Compound  Space group  System  Functional  Remark  Formation energy E_f [eV]
Ag3Al5  P1, no. 1  neutral aluminum-site vacancy (VAl) (site 3 of 5), 32-atom host supercell, Ag-rich regime  r²SCAN  doubtful  0.77
Ca9In4N  P-1, no. 2  neutral nitrogen self-interstitial (N_i), 28-site supercell, all Δμ = 0 relative to the elemental phases  PBEsol  -  -1.72
Co2Ni3Cu2  I4mm  neutral Co vacancy (next to 4 Co and 8 Ni), 35-atom cell, from the pure elements  r2SCAN+rVV10  doubtful: it includes the strain energy of another functional's geometry  1.91
Hf2ZrNbN4  P4/mmm, no. 123  neutral nitrogen-site vacancy (VN) (next to 2 Hf, 2 Nb and 2 Zr), 32-site supercell, all Δμ = 0 relative to the elemental phases  r²SCAN  doubtful  2.48
SnSi3  Cm  neutral Si-on-Sn antisite, 40-atom cell, Sn-rich  PBEsol  doubtful: the cell isn't fully relaxed  -0.59
La3ZrSb5  P63/mcm, no. 193  neutral antimony-site vacancy (VSb) (7-fold site), 36-site supercell, all Δμ = 0 relative to the elemental phases  r²SCAN  -  1.89
NbMo4SSe9  -  neutral niobium antisite on the molybdenum site (NbMo) (next to 6 Se) in a sheet, 30-site supercell, all Δμ = 0 relative to the elemental phases  r²SCAN  -  -0.63
La5As4Sb  Immm, no. 71  neutral arsenic-site vacancy (VAs) (site 2 of 2), 50-site supercell, all Δμ = 0 relative to the elemental phases  HSE06  doubtful: it includes the strain energy of another functional's geometry  3.44
BeCdGe2As4  I-4, no. 82  neutral interstitial lithium atom (Li_i), 32-site supercell, all Δμ = 0 relative to the elemental phases  SG4  doubtful: it includes the strain energy of another functional's geometry  -0.28
CuMnSeTe  Cm, no. 8  neutral selenium-site vacancy (VSe), 32-site supercell, all Δμ = 0 relative to the elemental phases  PET-OMat-S (machine-learned potential)  -  3.11
Pt5SSe8Te  P3m1  neutral Pt vacancy (site 5 of 5), 45-atom cell, from the pure elements  r2SCAN+D3(BJ)  -  2.64
Zr3ZnN  Cmcm  neutral Zr vacancy (14-fold site), 30-atom cell, from the pure elements  BEEF-vdW  doubtful: it includes the strain energy of another functional's geometry  3.34